Simulation summary

Na3Mg4CdOF11 in Pm, #6
functional: DD-r2SCANH with spin-orbit coupling
calculated bandgap energy: 7.8 eV

Na2SnS3 in C2/m, #12
functional: DFT (r2SCAN)
calculated bandgap energy: 2.1 eV

LaY12Zr2MoO24 in R-3, #148
functional: hybrid DFT (HSE06)
calculated bandgap energy: 0.9 eV

NiCuZnAl in F-43m, #216
functional: DFT (r2SCAN)
calculated bandgap energy: 0.0 eV